According to PBEsol, a neutral silicon-site vacancy in a sheet of Hf2SiAsTe2 (supercell size: 54 atoms) (remark: doubtful) has a work function φ of 4.45 eV.